Simulation summary

MgBa₂SeO₆ [Fm-3m]; PET-OMAD-S (machine-learned potential) (remark: without LO-TO splitting); highest optical phonon frequency at Γ: 671 cm^-1